Within DFT-r2SCAN, LiZnF3 (space group #161) is found to have a mean atomic volume of 10 Å^3/atom.

MgMnSc4S8 (space group #160) was studied in DFT-r2SCAN, where its mean Mg Bader volume equals 6.5 Å^3, its mean Mn Bader volume equals 11.5 Å^3, its mean Sc Bader volume equals 10.6 Å^3 and its mean S Bader volume equals 30.4 Å^3.

Within DFT-r2SCAN, Hf3Co2Au3 (space group #189) is found to have a bulk modulus of 161 GPa.

Within DFT-r2SCAN, čejkaite (Na4UO2(CO3)3) (space group #9) is found to have a B/G ratio of 2.04, a speed of longitudinal sound waves of 4.38 km s⁻¹, a transverse acoustic velocity of 2.39 km s⁻¹, an average acoustic velocity of 2.66 km s⁻¹, a Debye characteristic temperature of 341 K and a minimum lattice thermal conductivity of 0.94 W m⁻¹ K⁻¹.

Within r2SCAN+rVV10, C12H11N5O6S (space group P-1) is found to have a formation energy of -0.2 eV per atom.

Within DFT-r2SCAN, Ni4Cu3Si (space group #139) is found to have a mean atomic volume of 11 Å^3/atom.

Within DFT-HSE06, Ac2TiVO6 (space group #14) is found to have a maximum absolute local magnetic moment on V (atomic-sphere integration) of 2.07 μ_B.

C13H14AgF3N2O5S (space group #2) was studied in r2SCAN+rVV10, where its mean atoms-in-molecules (AIM) charge on F equals -0.68 e.